non-crystalline In–Ga–Zn oxide with [In]:[Ga]:[Zn] = 1:1:4, Zn atom (bonded to 4 O; 2.73 Å from the defect) at interstitial H (charge +1; as a hydroxyl; nearest metals Zn at 2.4 Å, Ga at 2.5 Å, Zn at 2.7 Å, Zn at 2.7 Å and Zn at 2.7 Å) by DFT (r2SCAN) (remark: not checked against measurements; a learned potential made the glass; includes a lasting rearrangement of the glass; without the cell's charged background, about 0.2 eV higher per unit of positive charge; with the core hole its sign may differ) -> Zn 1s binding energy shift in the initial-state approximation, relative to the Zn mean in the pristine film 0.45 eV, initial-state zinc 1s core-electron binding energy minus that of the same atom without the defect 0.04 eV
non-crystalline In–Ga–Zn oxide with [In]:[Ga]:[Zn] = 1:3:2, Zn atom (bonded to 4 O; 3.91 Å from the defect) at an O vacancy (charge 0; the missing O was bonded to 1 In, 1 Ga and 1 Zn; nearest metals Zn at 1.5 Å, Ga at 1.6 Å, In at 2.5 Å, Ga at 3.1 Å and Ga at 3.1 Å) by DFT (r2SCAN) (remark: not checked against measurements; a learned potential made the glass; with the core hole its sign may differ) -> Zn 1s binding energy shift in the initial-state approximation, relative to the Zn mean in the pristine film 0.15 eV, initial-state zinc 1s core-electron binding energy minus that of the same atom without the defect -0.07 eV
amorphous ternary oxide containing indium and zinc in a mole ratio of 1 to 3, Zn atom (bonded to 5 O; 3.68 Å from the defect) at interstitial H (charge -1; as a hydroxyl; nearest metals In at 2.4 Å, Zn at 2.5 Å, Zn at 2.6 Å, Zn at 2.8 Å and Zn at 2.9 Å) by DFT (r2SCAN) (remark: not checked against measurements; a learned potential made the glass; it may ionize in a larger cell; metals trap two of the electrons, and in HSE06 such forms are almost never as stable as charge +1; includes a lasting rearrangement of the glass; without the cell's charged background, about 0.2 eV higher per unit of positive charge; with the core hole its sign may differ) -> Zn 1s binding energy shift in the initial-state approximation, relative to the Zn mean in the pristine film -0.02 eV, initial-state zinc 1s core-electron binding energy minus that of the same atom without the defect 0.06 eV
amorphous ternary oxide containing indium and zinc in a mole ratio of 1 to 1, Zn atom (bonded to 4 O; 2.32 Å from the defect) at interstitial H (charge +1; as a hydroxyl; nearest metals Zn at 2.3 Å, Zn at 2.5 Å, In at 2.7 Å, Zn at 2.7 Å and In at 2.9 Å) by DFT (r2SCAN) (remark: not checked against measurements; a learned potential made the glass; includes a lasting rearrangement of the glass; without the cell's charged background, about 0.2 eV higher per unit of positive charge; with the core hole its sign may differ) -> Zn 1s binding energy shift in the initial-state approximation, relative to the Zn mean in the pristine film 0.17 eV, initial-state zinc 1s core-electron binding energy minus that of the same atom without the defect -0.09 eV
amorphous InGaZnO4, Zn atom (neighbours O at 1.87, 1.89 and 1.91 Å; nearest metal Ga at 2.98 Å; 2.7 Å from the defect) at an O vacancy (charge +2; the missing O was bonded to 1 In, 2 Ga and 1 Zn; nearest metals Ga at 2.2 Å, Ga at 2.2 Å, In at 2.3 Å, Zn at 2.7 Å and In at 3.3 Å) by DFT (r2SCAN) (remark: not checked against measurements; a learned potential made the glass; without the cell's charged background, about 0.2 eV higher per unit of positive charge; with the core hole its sign may differ) -> Zn 1s binding energy shift in the initial-state approximation, relative to the Zn mean in the pristine film 0.76 eV, initial-state zinc 1s core-electron binding energy minus that of the same atom without the defect 0.75 eV
amorphous In-Ga-Zn oxide (In:Ga:Zn = 1:1:2), Zn atom (bonded to 4 O; 3.67 Å from the defect) at an O vacancy holding one H (charge -1; as H on metal; the missing O was bonded to 1 Ga and 2 Zn; nearest metals Ga at 1.8 Å, Zn at 2.0 Å, Zn at 2.6 Å, Zn at 3.2 Å and Zn at 3.7 Å) by DFT (r2SCAN) (remark: not checked against measurements; a learned potential made the glass; it may ionize in a larger cell; metals trap two of the electrons, and in HSE06 such forms are almost never as stable as charge +1; includes a lasting rearrangement of the glass; without the cell's charged background, about 0.2 eV higher per unit of positive charge; with the core hole its sign may differ) -> Zn 1s binding energy shift in the initial-state approximation, relative to the Zn mean in the pristine film 0.02 eV, initial-state zinc 1s core-electron binding energy minus that of the same atom without the defect 0.12 eV
non-crystalline In–Ga–Zn oxide with [In]:[Ga]:[Zn] = 2:1:1, Zn atom (bonded to 4 O; 3.50 Å from the defect) at an O vacancy (charge +2; the missing O was bonded to 2 In, 1 Ga and 1 Zn; nearest metals Zn at 2.2 Å, Ga at 2.4 Å, In at 2.4 Å, In at 2.6 Å and Zn at 3.5 Å) by DFT (r2SCAN) (remark: not checked against measurements; a learned potential made the glass; without the cell's charged background, about 0.2 eV higher per unit of positive charge; with the core hole its sign may differ) -> Zn 1s binding energy shift in the initial-state approximation, relative to the Zn mean in the pristine film 0.09 eV, initial-state zinc 1s core-electron binding energy minus that of the same atom without the defect 0.27 eV
amorphous In-Zn oxide (In:Zn = 1:2), Zn atom (bonded to 4 O; 2.91 Å from the defect) at an O vacancy holding two H (charge +2; as one H on metal and a hydroxyl; the missing O was bonded to 2 In and 2 Zn; nearest metals Zn at 2.0 Å, In at 2.1 Å, In at 2.6 Å, Zn at 3.0 Å and Zn at 3.0 Å) by DFT (r2SCAN) (remark: not checked against measurements; a learned potential made the glass; without the cell's charged background, about 0.2 eV higher per unit of positive charge; with the core hole its sign may differ) -> Zn 1s binding energy shift in the initial-state approximation, relative to the Zn mean in the pristine film 0.72 eV, initial-state zinc 1s core-electron binding energy minus that of the same atom without the defect 0.24 eV
amorphous In-Ga-Zn oxide (In:Ga:Zn = 2:3:1), Zn atom (bonded to 5 O; 2.59 Å from the defect) at interstitial H (charge +1; as a hydroxyl; nearest metals Ga at 2.6 Å, Zn at 2.6 Å, Ga at 2.6 Å, Ga at 2.9 Å and Ga at 3.3 Å) by DFT (r2SCAN) (remark: not checked against measurements; a learned potential made the glass; without the cell's charged background, about 0.2 eV higher per unit of positive charge; with the core hole its sign may differ) -> Zn 1s binding energy shift in the initial-state approximation, relative to the Zn mean in the pristine film -0.16 eV, initial-state zinc 1s core-electron binding energy minus that of the same atom without the defect 0.30 eV
non-crystalline In–Ga–Zn oxide with [In]:[Ga]:[Zn] = 1:3:6, Zn atom (bonded to 4 O; 3.52 Å from the defect) at interstitial H (charge +1; as a hydroxyl; nearest metals Zn at 2.5 Å, Zn at 2.7 Å, In at 2.7 Å, Zn at 2.7 Å and Ga at 2.8 Å) by DFT (r2SCAN) (remark: not checked against measurements; a learned potential made the glass; includes a lasting rearrangement of the glass; without the cell's charged background, about 0.2 eV higher per unit of positive charge; with the core hole its sign may differ) -> Zn 1s binding energy shift in the initial-state approximation, relative to the Zn mean in the pristine film 0.34 eV, initial-state zinc 1s core-electron binding energy minus that of the same atom without the defect 0.08 eV
amorphous ternary oxide containing indium and zinc in a mole ratio of 1 to 5, Zn atom (bonded to 4 O; 3.60 Å from the defect) at an O vacancy holding one H (charge -1; as H on metal; the missing O was bonded to 4 Zn; nearest metals Zn at 1.8 Å, Zn at 1.9 Å, Zn at 2.2 Å, Zn at 2.8 Å and Zn at 3.4 Å) by DFT (r2SCAN) (remark: not checked against measurements; a learned potential made the glass; it may ionize in a larger cell; metals trap two of the electrons, and in HSE06 such forms are almost never as stable as charge +1; without the cell's charged background, about 0.2 eV higher per unit of positive charge; with the core hole its sign may differ) -> Zn 1s binding energy shift in the initial-state approximation, relative to the Zn mean in the pristine film -0.14 eV, initial-state zinc 1s core-electron binding energy minus that of the same atom without the defect -0.11 eV
non-crystalline In–Ga–Zn oxide with [In]:[Ga]:[Zn] = 4:2:3, Zn atom (bonded to 5 O; 3.89 Å from the defect) at an O vacancy holding two H (charge 0; as two H on metals; the missing O was bonded to 3 In; nearest metals In at 2.0 Å, In at 2.2 Å, In at 2.3 Å, Ga at 3.0 Å and Zn at 3.1 Å) by DFT (r2SCAN) (remark: not checked against measurements; a learned potential made the glass; with the core hole its sign may differ) -> Zn 1s binding energy shift in the initial-state approximation, relative to the Zn mean in the pristine film -0.15 eV, initial-state zinc 1s core-electron binding energy minus that of the same atom without the defect -0.16 eV